ordered Hf0.5Zr0.5O2 [No. 4], potassium in an interstitial position, an ordered alloy / r2SCAN with HSE06 band edges (remark: a lower state may be missing; the carriers may be the host's own; a further charge may be stable) / maximum stable charge state, q_max: 1 e / lowest value of q among the stable charge states: 0.00 e
rhombohedral bismuth selenide [No. 166], molybdenum-for-bismuth substitution / r2SCAN+rVV10 / shortest Mo–Se bond length, q = 0: 2.64 Å / Mo dopant offset from the lattice site at q = 0: 0.26 Å
gaseous SiMe2(OMe), name: methoxodimethylsilicon / G0W0@ωB97X-D3(BJ)//ωB97X-D3(BJ) (remark: not checked against measurements) / binding energy of occupied level 7, counted from the highest, with levels of like energy grouped: 13.7 eV / binding energy of occupied level 8, counted from the highest, with levels of like energy grouped: 14.0 eV / binding energy of occupied level 9, counted from the highest, with levels of like energy grouped: 14.5 eV / binding energy of occupied level 10, counted from the highest, with levels of like energy grouped: 14.8 eV / binding energy of occupied level 11, counted from the highest, with levels of like energy grouped: 15.6 eV / binding energy of occupied level 12, counted from the highest, with levels of like energy grouped: 17.1 eV
amorphous In-Zn oxide (In:Zn = 2:1), O atom (neighbours In at 2.09 Å (which has 5 O), In at 2.12 Å (5 O), In at 2.13 Å (6 O)), defect-free, quenched sample 1, 1 eV broadening, energy scale calibrated to ZnO's measured peak / r2SCAN with half a core hole (remark: not checked against measurements; a learned potential made the glass) / peak absorption cross section at the oxygen K edge (1st peak out of 2): 1.22 Mb / O K-edge XAS peak cross-section (peak 2 of 2): 0.75 Mb
clean (111) surface of aluminum, band of the symmetric Al-Mo stretch of Mo bonded to four Al, two Cl and O (mixed with the motion of the slab's own bonds; Mo-Cl stretch of Cl bonded to Mo; one mode per cell) at the reacting site after the step MoO2Cl2 → MoOCl2* + O*, 1.1 nm² cell / rev-vdW-DF2 (remark: the product may have lower forms) / bond length averaged over the stretching bonds: 2.607 Å
indium zinc oxide (amorphous, 1 In per 1 Zn), O atom (bonded to 1 In and 2 Zn; 2.89 Å from the defect) at an O vacancy (charge +2; the missing O was bonded to 4 In; nearest metals In at 2.6 Å, In at 2.7 Å, In at 2.7 Å, In at 2.8 Å and Zn at 3.4 Å) / LAK on r2SCAN geometries (remark: such values missed their lab check; a learned potential made the glass; includes a lasting rearrangement of the glass) / ¹⁷O C_Q: 4.32 MHz
reaction of HF with Ga(OH)2(H2O)–AsH2 (model compound for GaAs) that cleaves the Ga–As linkage in aqueous solution, 6 further explicit waters, etchant at 1 mol/L, a path on which the metal first binds the new group / r2SCAN-D4/SMD//B3LYP-D4 (remark: this method missed its lab check; the change with temperature is unreliable; the metal has fewer neighbors than in many solids, so may react far more easily than its film; the metal may hold too few waters; ωB97M-V's barriers on metals are below measured ones) / log10 of the reaction rate per bond in 1/s from the Eyring equation at 80 °C with 1 M etchant: 3.1
amorphous In-Ga-Zn oxide (In:Ga:Zn = 3:1:1), O atom (bonded to 4 In; 3.64 Å from the defect) at an O vacancy holding one H (charge +1; as H on metal; the missing O was bonded to 4 In; nearest metals In at 2.1 Å, In at 2.3 Å, In at 2.3 Å, In at 2.5 Å and In at 3.1 Å) / r²SCAN (remark: such values missed their lab check; a learned potential made the glass) / ¹⁷O C_Q: -1.59 MHz / asymmetry parameter η of the electric field gradient tensor: 0.38